Simulation summary

1. Nb₃Ta₄ (P6/mmm): OFR2 density of states within about 0.4 eV of the Fermi level 0.974 states/eV per atom
2. Mo2V2S3Te5 (P3m1), Sb substituting for Mo (site 1 of 2), 1 in 6: v2-sregTM density of states within about 0.4 eV of the Fermi level 0.442 states/eV per atom, spin polarisation near the Fermi level 6.47 %, net spin moment of the cell 6.14 μB, largest spin moment on one atom 1.100 μB
3. AlTi₂ (P6₃/mmc): r2SCAN+rVV10 density of states within about 0.4 eV of the Fermi level 0.979 states/eV per atom
4. Al₄CuRu₃ (P4/mmm), Zn-on-Al substitution (ZnAl), 25% Zn doping: r2SCAN+rVV10 density of states within about 0.4 eV of the Fermi level 0.572 states/eV per atom
5. Au₄InSb (P2/c), neutral antisite In on the Au sublattice (InAu) (site 2 of 2), 24-atom host supercell: DFT-LDA density of states within about 0.4 eV of the Fermi level 0.355 states/eV per atom
6. Ti2NbSi6 (C222): r2SCAN+SOC density of states within about 0.4 eV of the Fermi level 0.305 states/eV per atom
7. GaMo₆Pt (Pm3̄): DFT (PBEsol) density of states within about 0.4 eV of the Fermi level 0.680 states/eV per atom
8. Au₄Cu₄Ge (I4/mmm): TM density of states within about 0.4 eV of the Fermi level 0.311 states/eV per atom
9. As₂BaIrMn (I4̄m2): DFT (PBEsol) (remark: not the ground state) density of states within about 0.4 eV of the Fermi level 0.680 states/eV per atom, spin polarisation near the Fermi level -17.92 %, largest spin moment on one atom 2.502 μB
10. Mo₃NbTa₄ (Pmmm), neutral Ta-site vacancy (VTa) (next to 6 Mo, 2 Nb and 6 Ta), 32-atom host supercell: rMS-RPBEl density of states within about 0.4 eV of the Fermi level 0.931 states/eV per atom
11. Ga7AlN5P3 (P3m1), O substituting for N (site 5 of 5), 1 in 15: HSE06 hybrid DFT density of states within about 0.4 eV of the Fermi level 0.045 states/eV per atom
12. ZrAu3Al2 (P63/mmc), Pd substituting for Au (11-fold site), 1 in 18: r2SCAN-L density of states within about 0.4 eV of the Fermi level 0.426 states/eV per atom